Simulation summary

CuPt2 (Cmcm), (001) surface, 9.7 Å thick
functional: r²SCAN+SOC
E_vac − EF: 5.4 eV

CoFeNiPt (R3m), (11-20) surface, 3.9 Å thick
functional: DFT-r2SCAN
E_vac − EF: 4.7 eV

Sn3Te (P4/mmm), (110) surface, 9.2 Å film
functional: r²SCAN+SOC
E_vac − EF: 4.0 eV

Ta2NbAl2 (P4/mbm), (101) surface, 12.4 Å film
functional: r²SCAN+SOC
E_vac − EF: 3.9 eV